GGA-PBEsol run on O at the Σ5 symmetric tilt grain boundary on the (210) plane with [001] tilt axis in fcc Cu, A = 0.86 nm² per solute (remark: only its sign in r2SCAN was checked against measurements) finished: Rice-Wang embrittlement energy per solute atom, signed negative for embrittlers and positive for cohesion enhancers, solute at its lowest-energy site on either fracture surface = -1.07 eV
RPBE run on Re at the [1-10] Σ11 (332) symmetric tilt grain boundary in bcc Mo, A = 0.93 nm² per solute (remark: only its sign in r2SCAN was checked against measurements) finished: Δ(2γ_int) per solute atom in the Rice-Wang model, solute in the as-cleaved position (negative = embrittling) = 0.65 eV
r²SCAN run on interfacial Si at coincident Mo(110)/TiN(001), 1 solute per 0.84 nm², 12:10 surface unit cell match, twist angle 26.2°, TiN strain -1.9% and -4.1% (remark: this method missed its lab check; an idealized interface, with no sites tried inside the TiN; the fracture surfaces are metastable) finished: Rice-Wang change in cleavage work per impurity atom (negative when embrittling), impurity left on the TiN side of the cleaved interface = 2.97 eV, change in Griffith work of interfacial separation due to the solute, per unit area, solute on the TiN free surface after cleavage = 0.56 J m-2
RPBE run on Mn at the fcc Rh Σ9 (221)[1-10] symmetric tilt GB, A = 0.87 nm² per solute (remark: only its sign in r2SCAN was checked against measurements) finished: Rice-Wang embrittlement energy per solute atom, signed negative for embrittlers and positive for cohesion enhancers, solute at its lowest-energy site on either fracture surface = -0.10 eV